WC gives Au₂Zr (I4/mmm) a density of states within about 0.2 eV of the Fermi level of 0.568 states/eV per atom and a mean Fermi velocity of 2.504 10⁵ m/s.
rSCAN gives RhIr₃ (Pm-3m) a density of states within about 0.2 eV of the Fermi level of 1.021 states/eV per atom.